DFT results

Q: What does r2SCAN+rVV10 give for zircon-type ZrSiO4(100) deposited on zinc-blende AlSb(110)?
A: The work of separation is 1.24 J/m², the shortest distance across is 1.82 Å and the interface dipole is -0.65 eV.